Calculations on SnGa2Ni2 in P-3m1, #164 (biaxially strained by -4.5% in the (0001) plane) with hybrid DFT (HSE06) yield a density of states within about 0.2 eV of the Fermi level of 0.213 states/eV per atom, an energy relative to the unstrained cell of 47.90 meV/atom and a mean in-plane stress, positive in tension of -10.73 GPa. With DFT-PBEsol, we obtain for Zn2AuBa in R-3m, #166 a density of states within about 0.2 eV of the Fermi level of 0.685 states/eV per atom, a mean Fermi velocity of 5.165 10⁵ m/s, a shear modulus (Hill average) of 16.22 GPa, a Young's modulus (Hill average) of 44.06 GPa, an elastic constant C11 of 110.2 GPa and an elastic constant C12 of 55.43 GPa. Calculations on HfCuGe in P4/nmm with DFT (r2SCAN) yield a density of states within about 0.2 eV of the Fermi level of 0.311 states/eV per atom, a Drude plasma energy (mean over directions) of 4.997 eV, a Drude plasma energy (in the basal plane) of 5.029 eV, a Drude plasma energy (along c) of 4.931 eV, a resistivity times mean free path, ρλ (mean over directions) of 13.95 10⁻¹⁶ Ω m² and a resistivity times mean free path, ρλ (in the basal plane) of 14.15 10⁻¹⁶ Ω m². With BLYP, we obtain for Hg2Li2PSb in R3m, #160 a density of states within about 0.2 eV of the Fermi level of 0.099 states/eV per atom. With r2SCAN+rVV10, we obtain for Co4MoTa in F-43m, #216 (remark: doubtful: a missing or small moment may come from starting with too little spin, or none) a density of states within about 0.2 eV of the Fermi level of 1.617 states/eV per atom. Calculations on Ni2PdMoGe2 in P4mm, #99 (-1.5% axial strain in the [001] direction) with AM05 yield a density of states within about 0.2 eV of the Fermi level of 0.845 states/eV per atom. With r2SCAN+D3(BJ), we obtain for HfSn2Te6 in P-3m1 (+2% biaxial strain in the (0001) plane) a density of states within about 0.2 eV of the Fermi level of 0.228 states/eV per atom, an energy relative to the unstrained cell of 5.799 meV/atom and a mean in-plane stress, positive in tension of 1.444 GPa. Calculations on PdRhO2 delafossite (under uniaxial strain of -3% in the [11-20] direction, other dimensions fixed) with OFR2 yield a density of states within about 0.2 eV of the Fermi level of 0.147 states/eV per atom, an energy relative to the unstrained cell of 8.418 meV/atom and a uniaxial stress, positive in tension of -7.555 GPa. With r2SCAN+D3(BJ)-ATM, we obtain for CuPdScY in F-43m, #216 a density of states within about 0.2 eV of the Fermi level of 0.670 states/eV per atom and a mean Fermi velocity of 5.428 10⁵ m/s. Calculations on Ga3PtBa in I4mm, #107 with hybrid DFT (HSE06) yield a density of states within about 0.2 eV of the Fermi level of 0.404 states/eV per atom. Calculations on InRh2Ti in Fm-3m, #225 with r2SCAN+SOC yield a density of states within about 0.2 eV of the Fermi level of 0.848 states/eV per atom and a mean Fermi velocity of 2.667 10⁵ m/s. Calculations on Rh2NiTi3 in P4/mmm, #123 with HISS yield a density of states within about 0.2 eV of the Fermi level of 0.599 states/eV per atom. Calculations on Pd5MgAs in P4/mmm, #123 with DFT (LDA) yield a density of states within about 0.2 eV of the Fermi level of 0.395 states/eV per atom. Calculations on MgHf3C4 in Pm-3m with HISS yield a density of states within about 0.2 eV of the Fermi level of 0.374 states/eV per atom. Calculations on Pt7Sc in Fm-3m, #225 with DFT (r2SCAN) yield a density of states within about 0.2 eV of the Fermi level of 1.020 states/eV per atom. With DFT (r2SCAN), we obtain for YLaSb2B2N2 in P4mm, #99 a density of states within about 0.2 eV of the Fermi level of 0.251 states/eV per atom.